DFT results

We ran r²SCAN on cubic intermetallic Na10SrSn12 [I-43m] and found that its mean longitudinal polar phonon is 18 meV.